compound  space group  case  expt.  theory  remark  net magnetic moment μ [μB/atom]
Mn3Ir  Pm-3m  (111) surface, 4.1 Å film  -  PBEsol+SOC  doubtful: the cells may be in different spin or electronic states, so their differences needn't come from the stated change  0.0
Co3AgCu2  No. 156  -  -  optB88-vdW  -  0.8
YbPdZn  -  slab model of the (001) surface, roughly 8 Å in thickness, outermost Yb sites occupied by Ce  -  PBEsol  -  0.2
NaTbS2  No. 166  -  -  PBEsol  -  1.5
CeRuAsO  No. 129  (1 0 1) surface, 10.8 Å thin film  -  r2SCAN  -  0.2
Ni2CuAg5Al2  Pm  -  -  PBEsol  -  0.1
LiCe2O3H  No. 71  (1 0 0) surface, 3.4 Å thin film  -  BEEF-vdW  -  0.3
Mn8V3FeAl4  No. 221  -  -  r2SCAN  doubtful  1.3
La2ZnCrO6  R-3  (11-20) surface, 11.1 Å film  -  HSEsol  -  0.2
manganese ditelluride (MnTe2)  No. 205  (0 0 1) surface, 12.6 Å thin film  -  HSE06  doubtful: the run may have ended in a false, metastable or unconverged electronic or spin state  0.9
Fe3As  No. 194  -  -  HSE06  -  2.2
MnNi4  No. 12  -  Ni0.8Mn0.2 (alloy): saturation moment per atom = 0.43 μB (96 K, at elevated temperature, not extrapolated to 0 K, magnetization)  PBEsol  -  0.3